Tl4Ce3YS8 (space group R-3m); r2SCAN+rVV10 shifted to the HSE06 gap; long-wavelength limit of the optical refractive index n_∞: 2.38; high-frequency dielectric constant: 5.68; index of refraction at 589 nm: 2.50; birefringence in the long-wavelength limit: 0.013; birefringence value (Δn) at λ = 589 nm: 0.003; optical absorption edge at 1 μm⁻¹ (direct transitions only): 2.51 eV
Ni2O6SbTl (space group R3, no. 146); r2SCAN+U; absolute value of the spin moment μ_S at the Ni site (SOC included): 1.68 μB